DFT results

crystal, case, theory, remark, "log10 of the one-way (forward) rate per site in s⁻¹ at 250 °C, with no reverse reaction"
"Si(100)-(2×1), with one H on each dimer atom, carrying the product of Si-H* + MoO2Cl2 → Si-MoO2Cl* + HCl (with one of its O inserted into a bond of the surface)", "reaction MoOCl(μ-O)* + H2 → MoHCl(OH)(μ-O)*, at a gas pressure of 10 Pa, in a 1.18 nm² simulation cell", transition-state theory on rev-vdW-DF2//r2SCAN+rVV10, not checked against measurements; a barrierless path may exist; a spin crossing wasn't calculated; a structure isn't fully relaxed; its electronic state is in doubt; the path was followed in a higher electronic state; the precursor's own reaction is doubtful, -7.3